First-principles data

TlAsTe₂ (R3̄m, no. 166) / r2SCAN+rVV10 / formation energy -0.12 eV per atom
rutile tantalum dioxide / optB86b-vdW / formation energy -2.75 eV per atom
Cd₅Ta₂₂C₂₂ (I4/mmm, no. 139) / r2SCAN meta-GGA / formation energy -0.58 eV per atom
PdLiH₂ (R3̄m, no. 166) / r2SCAN meta-GGA / formation energy -0.27 eV per atom
Zr₃RbC₂O₂ (R3̄m, no. 166) / DFT (PBEsol) / formation energy -1.78 eV per atom
AuCu₃Ag₂I₆ (P4̄m2, no. 115) / optB86b-vdW / formation energy -0.05 eV per atom
CeBaCl₆ (R3̄, no. 148) / r2SCAN meta-GGA / formation energy -2.47 eV per atom
La2YBi3Te2 (I4/mmm) / r2SCAN meta-GGA / formation energy -1.32 eV per atom
VReO6 (P4mm) / r2SCAN meta-GGA / formation energy -1.97 eV per atom
ThAg₂Tl₂Te₄ (C2/m, no. 12) / r2SCAN+rVV10 / formation energy -0.68 eV per atom
TiNi2ZnAl4 (I4/mmm) / r2SCAN meta-GGA / formation energy -0.53 eV per atom
Ba4BN3H2 (P-3m1) / HSE06 hybrid DFT / formation energy -0.72 eV per atom